{"compound": "gas-phase reaction PdCl → Pd + Cl", "method": "a collision-limit estimate on r²SCAN-D4//PBE0-D3(BJ)", "remark": "not checked against measurements", "log10 of the upper-bound first-order rate constant (s⁻¹) in the high-pressure limit at 200 °C": -20.6, "log10 of the upper-bound first-order rate constant (s⁻¹) in the high-pressure limit at 300 °C": -14.5, "log10 of the upper-bound first-order rate constant (s⁻¹) in the high-pressure limit at 400 °C": -10.3}
{"compound": "gas-phase reaction AgEt → Ag + Et", "method": "a collision-limit estimate on r²SCAN-D4//PBE0-D3(BJ)", "remark": "not checked against measurements", "log10 of the upper-bound first-order rate constant (s⁻¹) in the high-pressure limit at 200 °C": -0.1, "log10 of the upper-bound first-order rate constant (s⁻¹) in the high-pressure limit at 300 °C": 2.8, "log10 of the upper-bound first-order rate constant (s⁻¹) in the high-pressure limit at 400 °C": 4.9}
{"compound": "the gas-phase reaction TaF4(OtBu) → TaF3(OtBu) + F", "method": "a collision-limit estimate on ωB97M-V//PBE0-D3(BJ)", "remark": "not checked against measurements", "log10 of the upper-bound first-order rate constant (s⁻¹) in the high-pressure limit at 200 °C": -46.3, "log10 of the upper-bound first-order rate constant (s⁻¹) in the high-pressure limit at 300 °C": -35.0, "log10 of the upper-bound first-order rate constant (s⁻¹) in the high-pressure limit at 400 °C": -27.1}
{"compound": "gas-phase reaction MnCp(C2H4)(CO)2 → MnCp(C2H4)(CO) + CO", "method": "a collision-limit estimate on ωB97M(2)//PBE0-D3(BJ)", "remark": "not checked against measurements; far from the other functionals", "log10 of the upper-bound first-order rate constant (s⁻¹) in the high-pressure limit at 200 °C": -10.2, "log10 of the upper-bound first-order rate constant (s⁻¹) in the high-pressure limit at 300 °C": -5.1, "log10 of the upper-bound first-order rate constant (s⁻¹) in the high-pressure limit at 400 °C": -1.5}
{"compound": "the gas-phase reaction Sc(nPr)3 → Sc(nPr)2 + nPr", "method": "a collision-limit estimate on ωB97M-V//PBE0-D3(BJ)", "remark": "not checked against measurements", "log10 of the upper-bound first-order rate constant (s⁻¹) in the high-pressure limit at 200 °C": -11.5, "log10 of the upper-bound first-order rate constant (s⁻¹) in the high-pressure limit at 300 °C": -6.0, "log10 of the upper-bound first-order rate constant (s⁻¹) in the high-pressure limit at 400 °C": -2.1}
{"compound": "gas-phase reaction SiCl3(NCO) → SiCl3 + NCO", "method": "a collision-limit estimate on CCSD(T)//PBE0-D3(BJ)", "remark": "not checked against measurements", "log10 of the upper-bound first-order rate constant (s⁻¹) in the high-pressure limit at 200 °C": -36.2, "log10 of the upper-bound first-order rate constant (s⁻¹) in the high-pressure limit at 300 °C": -26.7, "log10 of the upper-bound first-order rate constant (s⁻¹) in the high-pressure limit at 400 °C": -20.0}
{"compound": "the gas-phase reaction LaCl2(OEt) → LaCl2 + OEt", "method": "a collision-limit estimate on PBE0-D3(BJ)", "remark": "not checked against measurements", "log10 of the upper-bound first-order rate constant (s⁻¹) in the high-pressure limit at 200 °C": -33.0, "log10 of the upper-bound first-order rate constant (s⁻¹) in the high-pressure limit at 300 °C": -23.9, "log10 of the upper-bound first-order rate constant (s⁻¹) in the high-pressure limit at 400 °C": -17.5}
{"compound": "gas-phase reaction Te(CF3)Cl → TeCl + CF3", "method": "a collision-limit estimate on PBE0-D3(BJ)", "remark": "not checked against measurements; spin-orbit coupling is treated only roughly", "log10 of the upper-bound first-order rate constant (s⁻¹) in the high-pressure limit at 200 °C": -3.0, "log10 of the upper-bound first-order rate constant (s⁻¹) in the high-pressure limit at 300 °C": 0.7, "log10 of the upper-bound first-order rate constant (s⁻¹) in the high-pressure limit at 400 °C": 3.2}
{"compound": "gas-phase reaction GeMe2Cl2 → GeMeCl2 + Me", "method": "a collision-limit estimate on CCSD(T)//PBE0-D3(BJ)", "remark": "not checked against measurements", "log10 of the upper-bound first-order rate constant (s⁻¹) in the high-pressure limit at 200 °C": -18.4, "log10 of the upper-bound first-order rate constant (s⁻¹) in the high-pressure limit at 300 °C": -11.9, "log10 of the upper-bound first-order rate constant (s⁻¹) in the high-pressure limit at 400 °C": -7.4}
{"compound": "gas-phase reaction GeF3(OH) → GeF3 + OH", "method": "a collision-limit estimate on ωB97M-V//PBE0-D3(BJ)", "remark": "not checked against measurements", "log10 of the upper-bound first-order rate constant (s⁻¹) in the high-pressure limit at 200 °C": -29.2, "log10 of the upper-bound first-order rate constant (s⁻¹) in the high-pressure limit at 300 °C": -21.0, "log10 of the upper-bound first-order rate constant (s⁻¹) in the high-pressure limit at 400 °C": -15.3}
{"compound": "gas-phase reaction Hf(NMe2)3(NEtMe) → Hf(NMe2)2(NEtMe) + NMe2", "method": "a collision-limit estimate on ωB97M-V//PBE0-D3(BJ)", "remark": "not checked against measurements", "log10 of the upper-bound first-order rate constant (s⁻¹) in the high-pressure limit at 200 °C": -23.7, "log10 of the upper-bound first-order rate constant (s⁻¹) in the high-pressure limit at 300 °C": -16.1, "log10 of the upper-bound first-order rate constant (s⁻¹) in the high-pressure limit at 400 °C": -10.7}
{"compound": "gas-phase reaction Ga(OH)3 → Ga(OH)2 + OH", "method": "a collision-limit estimate on ωB97M(2)//PBE0-D3(BJ)", "remark": "not checked against measurements", "log10 of the upper-bound first-order rate constant (s⁻¹) in the high-pressure limit at 200 °C": -29.0, "log10 of the upper-bound first-order rate constant (s⁻¹) in the high-pressure limit at 300 °C": -20.7, "log10 of the upper-bound first-order rate constant (s⁻¹) in the high-pressure limit at 400 °C": -15.0}
{"compound": "gas-phase reaction PbH2 → PbH + H", "method": "a collision-limit estimate on ωB97M(2)//PBE0-D3(BJ)", "remark": "not checked against measurements; spin-orbit coupling is treated only roughly", "log10 of the upper-bound first-order rate constant (s⁻¹) in the high-pressure limit at 200 °C": -7.2, "log10 of the upper-bound first-order rate constant (s⁻¹) in the high-pressure limit at 300 °C": -3.2, "log10 of the upper-bound first-order rate constant (s⁻¹) in the high-pressure limit at 400 °C": -0.4}
{"compound": "gas-phase reaction RuCpI(CO)2 → RuCpI(CO) + CO", "method": "a collision-limit estimate on ωB97M-V//PBE0-D3(BJ)", "remark": "not checked against measurements", "log10 of the upper-bound first-order rate constant (s⁻¹) in the high-pressure limit at 200 °C": 0.7, "log10 of the upper-bound first-order rate constant (s⁻¹) in the high-pressure limit at 300 °C": 3.7, "log10 of the upper-bound first-order rate constant (s⁻¹) in the high-pressure limit at 400 °C": 5.8}
{"compound": "gas-phase reaction Cd(OH)2 → Cd(OH) + OH", "method": "a collision-limit estimate on ωB97M-V//PBE0-D3(BJ)", "remark": "not checked against measurements", "log10 of the upper-bound first-order rate constant (s⁻¹) in the high-pressure limit at 200 °C": -20.6, "log10 of the upper-bound first-order rate constant (s⁻¹) in the high-pressure limit at 300 °C": -14.0, "log10 of the upper-bound first-order rate constant (s⁻¹) in the high-pressure limit at 400 °C": -9.3}
{"compound": "the gas-phase reaction PMe2Et → PMe2 + Et", "method": "a collision-limit estimate on ωB97M-V//PBE0-D3(BJ)", "remark": "not checked against measurements", "log10 of the upper-bound first-order rate constant (s⁻¹) in the high-pressure limit at 200 °C": -13.4, "log10 of the upper-bound first-order rate constant (s⁻¹) in the high-pressure limit at 300 °C": -7.7, "log10 of the upper-bound first-order rate constant (s⁻¹) in the high-pressure limit at 400 °C": -3.6}